Calculated properties

Calculations on KEuAlNbO6 (P1) with r2SCAN yield an atomic volume of 12 A^3/atom.